Relaxed structures from a DFT study of these cases:
- the reaction Al(NH2)* + F* + NH3(g) → Al(NH2)2* + HF(g) at a top Al atom (originally bonded to 6 F) on α-AlF3(01-12) at its sixfold site
- the reaction Al(NH2)2* + F* → Al vacancy + AlF(NH2)2(g) at a top Al atom (originally bonded to 6 F) on α-AlF3(01-12) at its sixfold site
- the reaction Al* + 3 F* → Al vacancy + AlF3(g) at a top Al atom (originally bonded to 6 F) on α-AlF3(01-12) at its sixfold site
- the reaction Al* + 3 F* + 2 NH3(g) → Al vacancy + AlF(NH2)2(g) + 2 HF(g) at a top Al atom (originally bonded to 6 F) on α-AlF3(01-12) at its sixfold site
- the vacancy left by removing a top Al atom (originally bonded to 6 F) and 3 F on α-AlF3(01-12) at its sixfold site
- the etch reaction AlF3(s) + 2 NH3(g) → AlF(NH2)2(g) + 2 HF(g) of bulk AlF3 (R-3c)
- a top Al atom (originally bonded to 6 F) carrying 1 NH2 (the surface has 1 F fewer) on α-AlF3(01-12) at its sixfold site
- a top Al atom (originally bonded to 6 F) carrying 2 NH2 (the surface has 2 F fewer) on α-AlF3(01-12) at its sixfold site

They can include metastable forms and reference structures, such as a clean host or a free molecule. Learned potentials proposed many of the starting structures, and made any amorphous part.

A slab (Al48F142H4N2), relaxed in r2SCAN+rVV10 with the first 56 atoms held:
196
Lattice="13.872 0 0 0.5614 13.8607 0 0 0 30" pbc="T T F"
F 6.68 0.451 6
F 13.616 0.451 6.001
F 3.353 3.916 6
F 10.285 3.914 6.001
F 6.958 7.379 6.001
F 13.898 7.383 6
F 3.633 10.847 6
F 10.57 10.849 6
F 1.965 0.369 7.363
F 8.901 0.369 7.363
F 3.991 1.794 7.396
F 10.927 1.794 7.397
F 5.574 3.834 7.363
F 12.509 3.834 7.362
F 0.663 5.26 7.395
F 7.6 5.259 7.396
F 2.246 7.3 7.363
F 9.181 7.299 7.362
F 4.272 8.725 7.396
F 11.207 8.725 7.395
F 5.854 10.765 7.363
F 12.791 10.765 7.363
F 0.944 12.19 7.396
F 7.88 12.19 7.396
Al 0.153 0.141 7.579
Al 7.089 0.141 7.579
Al 3.762 3.606 7.579
Al 10.697 3.606 7.58
Al 0.434 7.072 7.579
Al 7.37 7.071 7.579
Al 4.042 10.536 7.579
Al 10.978 10.537 7.579
Al 3.605 0.18 7.966
Al 10.541 0.18 7.967
Al 0.277 3.646 7.966
Al 7.214 3.645 7.967
Al 3.886 7.111 7.966
Al 10.822 7.111 7.965
Al 0.559 10.576 7.966
Al 7.494 10.576 7.966
F 6.93 1.913 8.076
F 13.866 1.913 8.076
F 2.002 3.298 8.083
F 8.938 3.297 8.086
F 3.603 5.378 8.076
F 10.539 5.378 8.075
F 5.611 6.763 8.085
F 12.546 6.763 8.082
F 7.211 8.843 8.075
F 14.147 8.843 8.077
F 2.283 10.227 8.084
F 9.219 10.228 8.083
F 3.883 12.308 8.076
F 10.819 12.308 8.077
F 5.891 13.693 8.084
F 12.827 13.693 8.084
F 4.138 3.345 9.421
F 11.069 3.355 9.445
F 0.801 6.803 9.426
F 7.747 6.806 9.419
F 4.415 10.271 9.42
F 11.35 10.263 9.431
F 1.115 13.723 9.407
F 8.018 13.761 9.466
F 3.318 0.606 9.621
F 10.221 0.62 9.598
F 6.914 4.057 9.618
F 13.826 4.078 9.609
F 3.562 7.533 9.614
F 10.518 7.505 9.63
F 7.179 11.004 9.609
F 14.105 11.004 9.611
F 12.415 0.595 10.819
F 7.876 8.946 10.85
F 5.477 0.613 10.945
F 0.683 2.017 10.853
F 7.617 2.014 10.941
F 2.123 4.071 10.851
F 9.077 4.06 10.918
F 4.262 5.489 10.891
F 5.722 7.538 10.875
F 12.658 7.514 10.896
F 0.93 8.944 10.875
F 2.401 10.996 10.859
F 9.35 10.991 10.886
F 4.559 12.414 10.885
F 11.523 12.402 10.855
F 11.197 5.465 10.997
Al 0.293 0.277 11.111
Al 3.873 3.745 11.138
Al 0.542 7.204 11.141
Al 7.476 7.216 11.135
Al 4.155 10.678 11.136
Al 7.229 0.274 11.242
Al 10.817 3.718 11.183
Al 11.093 10.675 11.154
Al 10.7 0.263 11.288
Al 0.42 3.743 11.333
Al 0.691 10.677 11.337
Al 7.623 10.673 11.339
Al 3.766 0.286 11.364
Al 7.344 3.748 11.355
Al 4.012 7.218 11.353
Al 10.945 7.214 11.383
F 3.482 2.05 11.615
F 10.456 2.002 11.614
F 5.583 3.434 11.605
F 12.548 3.396 11.604
F 7.089 5.522 11.587
F 14.035 5.503 11.619
F 2.256 6.893 11.616
F 9.193 6.903 11.627
F 3.754 8.98 11.61
F 10.709 8.982 11.64
F 5.864 10.344 11.598
F 12.812 10.353 11.615
F 7.381 12.42 11.617
F 14.323 12.445 11.608
F 2.56 13.817 11.604
F 9.541 13.773 11.603
F 13.85 0.764 12.845
F 3.517 4.21 12.87
F 7.165 7.692 12.867
F 14.096 7.673 12.88
F 3.821 11.139 12.872
F 10.799 11.196 12.902
F 11.238 0.018 13.003
F 7.008 0.674 12.984
F 10.528 4.013 12.975
F 8 10.342 13.035
F 4.144 0.012 13.076
F 0.827 3.464 13.052
F 7.725 3.541 13.056
F 4.387 6.954 13.078
F 11.325 6.972 13.116
F 1.095 10.39 13.05
F 9.227 0.732 14.186
F 12.634 3.946 14.32
F 5.666 4.17 14.331
F 12.936 11.086 14.318
F 1.267 12.535 14.344
F 8.207 12.488 14.281
F 2.167 0.65 14.377
F 4.254 2.175 14.445
F 0.87 5.608 14.431
F 7.807 5.655 14.39
F 2.362 7.559 14.423
F 4.496 9.089 14.427
F 5.98 11.036 14.37
Al 0.456 0.403 14.464
Al 3.945 3.901 14.518
Al 0.626 7.363 14.53
Al 7.555 7.38 14.525
F 9.316 7.561 14.479
F 11.495 9.11 14.489
Al 4.241 10.83 14.522
Al 11.181 10.855 14.571
Al 10.864 0.337 14.723
Al 10.891 3.845 14.676
Al 7.442 0.381 14.771
Al 3.949 0.402 14.922
Al 0.522 3.851 14.872
Al 7.397 3.904 14.875
Al 4.133 7.341 14.924
Al 0.812 10.811 14.863
Al 7.749 10.826 14.852
F 7.158 2.142 15.026
Al 11.083 7.353 14.955
F 9.533 10.45 15.04
F 5.693 0.081 15.093
F 12.685 0.073 15.054
F 0.27 2.026 15.117
F 2.312 3.586 15.114
F 9.187 3.691 15.101
F 3.811 5.542 15.139
F 5.924 7.057 15.109
F 12.89 7.057 15.138
F 0.506 9.024 15.123
F 7.423 9.016 15.115
F 2.602 10.514 15.115
F 4.126 12.463 15.137
F 10.867 5.522 15.179
N 11.094 2.098 15.536
N 11.109 12.515 15.585
H 11.972 2.096 16.056
H 10.21 12.594 16.077
H 10.352 2.118 16.241
F 8.148 0.129 16.296
H 11.824 12.42 16.311
F 13.97 4.197 16.449
F 7.472 11.225 16.442
F 14.292 11.304 16.415
F 3.556 0.808 16.488
F 7.061 4.336 16.452
F 10.805 7.737 16.548
F 3.812 7.755 16.502
